Crystal & Symmetry & Method & Remark & CBM effective mass [mₑ] \\
\hline
LuScAl$_2$O$_6$ & No. 146 & r²SCAN+D3(BJ)-ATM & doubtful & 4.01 \\
KTlTeSe$_4$ & No. 8 & HLE16 & - & 0.45 \\
Rb$_2$GeCl$_2$Br$_4$ & No. 12 & r²SCAN & - & 0.43 \\
Li$_5$HBr$_3$F & No. 8 & HSE & doubtful & 1.14 \\
RbLiHgSe$_2$ & No. 119 & r²SCAN & - & 0.17 \\
Li$_2$YSbSe$_4$ & No. 10 & r²SCAN & doubtful & 0.34 \\
ordered Ga$_{0.5}$Al$_{0.5}$As$_{0.75}$Sb$_{0.25}$ & No. 35 & r²SCAN & - & 0.10 \\
PbZn$_3$Se$_3$Te & No. 25 & GGA-PBEsol & - & 0.26 \\
Li$_2$ZnThTe$_4$ & No. 10 & HSE & - & 0.39 \\
FeTeSe & No. 31 & mTASK & - & 1.44 \\
VNO & I41md & optB88-vdW & - & 0.43 \\
CaGeTe$_2$ & No. 166 & LDA & - & 0.20 \\
Ca$_3$Mg$_3$N$_4$ & No. 5 & GGA-PBEsol & - & 0.16 \\
GaNbO4 & Cmcm & vdW-DF-C09 & - & 0.87 \\
CuAgTe4O10 & P-1 & HSE06+D3(BJ) & - & 1.14 \\
KGeP & No. 156 & GGA-PBEsol & - & 0.26 \\
CsCdCuSe$_2$ & No. 67 & GGA-PBEsol & - & 0.25 \\
In4GaN5 & R-3m & GGA-PBEsol & doubtful: the gap is so narrow that the bands may be inverted & 0.08 \\
AgCuZnGeS$_4$ & No. 82 & HSE & - & 0.20 \\
ordered Cs$_{0.5}$Rb$_{1.5}$PdTe$_2$ & No. 5 & GGA-PBEsol & doubtful & 0.47 \\
SrSnWO$_6$ & No. 149 & GGA-PBEsol & - & 0.66 \\
YTlTeS & C2/m & LDA & doubtful & 0.65 \\
Na$_2$AgNbO$_4$ & No. 121 & LDA & - & 0.65 \\
LiSr$_2$O$_6$I & No. 148 & LDA & - & 0.70 \\
Cd2HgZnSe2S2 & Pmm2 & optB88-vdW & - & 0.04 \\
Ca$_2$AuO$_2$Br & No. 166 & v2-sregTM & - & 0.58 \\
SrPbSO$_6$ & No. 149 & r²SCAN & - & 0.45 \\
Al$_3$PAsSb & No. 20 & mBEEF & doubtful & 0.34 \\
Cd2Sn3O8 & C2/m & vdW-DF3-opt2 & - & 0.20 \\
Ba2TaNO3 & Cmcm & r²SCAN & doubtful & 0.32 \\
MgGa$_2$Se$_2$STe & No. 1 & GGA-PBEsol & - & 0.19 \\
Pb$_4$HgSe$_3$Te$_2$ & No. 160 & GGA-PBEsol & doubtful & 0.17 \\